At the r²SCAN ΔSCF on r²SCAN+rVV10 geometries level, a surface Zn atom (bonded to 3 O, and to C of the adsorbate; 1.7 Å below the adsorbate-free surface's top heavy atom) beside intact adsorbed Pt(MeCp)Me3 on clean amorphous InGaZnO4 surface (coverage 0.86 per nm²) (remark: its lab check passed, but had no case like this; one small patch, and a learned potential made the glass) shows a Zn 2p3/2 relative binding energy (substrate line set to zero) of 0.22 eV, an initial-state contribution to the substrate-referenced zinc 2p3/2 binding-energy shift of 0.52 eV and a Zn 2p3/2 final-state shift vs. the substrate line of -0.30 eV.